Simulation summary

Crystal, Space group, System, Functional, Remark, Result
gaseous SiH2I2, -, name: diiodosilane, ωB97M-V//ωB97X-D3(BJ), -, I 5p component of the MO hosting the attached electron after geometry relaxation of the anion 42 %; Si 3p component of the MO hosting the attached electron after geometry relaxation of the anion 35 %; Si 3s component of the MO hosting the attached electron after geometry relaxation of the anion 18 %; RMS orbital radius of the additional electron in the relaxed negative ion 2.5 angstrom
gaseous Be(OH)2, -, name: dihydroxoberyllium, r2SCAN-D4//ωB97X-D3(BJ), not checked against measurements, vertical ionization potential 11.26 eV; IP_ad 11.03 eV
alpha-quartz SiO2, P3221, "N on O's site next to interstitial H, charge 0, C1 symmetry, local vibrational mode: the highest of 3, mainly a stretch of N-H", DFT (r2SCAN), -, fraction of the mode's kinetic energy localized on the defect's H atom 0.94; fraction of the mode's kinetic energy localized on the defect's N atom 0.06; inclination to the c axis of the motion of the hydrogen atom in the defect 84 °
the reaction AlH(N(CH3)3)* → AlH* + N(CH3)3* on Rh(111), -, -, rev-vdW-DF2, this method missed its lab check, activation energy (Ea) relative to the adsorbed reactant state 1.20 eV